| crystal | system | theory | remark | XPS chemical shift ΔE_b of the Zn 2p level relative to its mean in the defect-free film [eV] |
|---|---|---|---|---|
| amorphous In-Ga-Zn oxide (In:Ga:Zn = 1:4:1) | Zn atom (neighbours O at 1.88, 1.89, 2.06 and 2.49 Å; nearest metal Ga at 2.92 Å; 2.95 Å from the defect) at interstitial H (charge +1; as a hydroxyl; nearest metals Ga at 2.3 Å, Ga at 2.6 Å, In at 2.7 Å, Zn at 3.0 Å and Ga at 3.2 Å) | LAK ΔSCF on r²SCAN geometries | not checked against measurements; a learned potential made the glass; without the cell's charged background, about 0.2 eV higher per unit of positive charge | 1.01 |